First-principles data

When ScNi2B2 (C2/c) is calculated with DFT-r2SCAN, the real part of the dielectric function at 633 nm is 0.71 and the ε″(633 nm) is 18.

When Mg6GeO8 (Fm-3m) is calculated with DFT-r2SCAN, the second-order elastic constant C11 is 274 GPa, the second-order elastic constant C12 is 90.1 GPa and the second-order elastic constant C44 is 130 GPa.

We ran DFT-r2SCAN on VFe2Co (F-43m) and found that its lightness (L*) is 81, its a* coordinate in CIELAB color space is -2, its CIE 1976 b* coordinate is 0.00 and its metric chroma C*_ab is 2.

We ran DFT-r2SCAN on Ca3Pt2Si4 (C2/m) and found that its average partial charge on calcium by Bader partitioning is 1.39 e, its average partial charge on platinum by Bader partitioning is -2.11 e and its average partial charge on silicon by Bader partitioning is 0.01 e.